MgBeAsH [P3m1] by DFT (r2SCAN) (remark: without LO-TO splitting) => highest zone-center phonon 1574 cm-1
V4Pt [No. 166] by DFT-PBEsol => density of states within about 0.2 eV of the Fermi level 1.014 states/eV per atom, shear modulus (Hill average) 89.33 GPa, Young's modulus (Hill average) 237.2 GPa, elastic constant C11 337.2 GPa, elastic constant C12 197.3 GPa, elastic constant C13 158.1 GPa
Co4NbV3 [No. 139] by DFT (r2SCAN) => density 8.295 g/cm³, mean distance to the nearest neighbour 2.549 Å, lattice constant a 5.256 Å, lattice constant c 6.978 Å, mean distance from V to its 12 nearest neighbours 2.575 Å, mean distance from Nb to its 12 nearest neighbours 2.575 Å
SrCa2Cd3O6 [No. 12] by DFT (r2SCAN) => volume 14 Å³/atom
Zr3S2Se4 [No. 164] by HSE06+D3(BJ) => calculated smallest direct gap 1.719 eV
HfAgZnIn [No. 99] by hybrid DFT (HSE06) => volume 19 Å³/atom
Cd6SeTe5 [No. 25] by r2SCAN+rVV10 => formation energy -0.5 eV/atom
La2Pt4ZnAg3 [No. 21] by DFT (r2SCAN) => formation energy -0.7 eV/atom
Al2SeSCl2 [P-1] by rVV10 => volume 25 Å³/atom
W2P [No. 140] by TM => formation energy -0.1 eV/atom
yttrium(III) selenide [No. 167] by hybrid DFT (HSE06) => calculated band gap 2.9 eV
Mg2PbSnS4 [P2/m] by DFT-PBEsol (remark: doubtful) => mean electronic relative permittivity 9.668, long-wavelength refractive index (mean over directions) 3.109
t-lanthanum niobate, +3% [001] uniaxial strain, lateral dimensions fixed by DFT-PBEsol => energy relative to the unstrained cell 5.955 meV/atom, uniaxial stress, positive in tension 4.485 GPa
Mg3Sn3S2Se4 [P-3m1] by PET-OMAD-S (machine-learned potential) => formation energy -0.9 eV/atom
ZrIrAuAl [F-43m] by DFT-PBEsol => formation energy -0.6 eV/atom
Zn2Cd2SeS3 [P1] by DFT (LDA) => calculated band gap 1.1 eV
NiCoO2 [No. 166], (0001)-plane biaxial strain: +2.4% by rigid-ion Morse (force field) => volume 14 Å³/atom
CdZn3O4 [No. 115] by DFT (r2SCAN) => density 6.047 g/cm³, mean distance to the nearest neighbour 2.003 Å, lattice constant a 3.290 Å, lattice constant c 9.453 Å, mean distance from the O site to its 4 nearest neighbours 2.029 Å
TaAl4 [I4/m] by DFT-PBEsol => resistivity times mean free path, ρλ (along c) 18.03 10⁻¹⁶ Ω m²
VCu2 [No. 71] by DFT-PBEsol (remark: without LO-TO splitting) => highest zone-center phonon 266 cm-1
strontium tungstate [No. 166] by DFT-PBEsol => calculated smallest direct gap 2.366 eV
Zn4S3Se [No. 160] by DFT (r2SCAN) (remark: without LO-TO splitting) => highest zone-center phonon 337 cm-1
Cd3ZnS2Te2 [Pmm2] by PET-MAD-S 1.6 (machine-learned potential) => bulk modulus 50 GPa
Zn2Al [No. 164] by MACE-MPA-0 (machine-learned potential) => volume 16 Å³/atom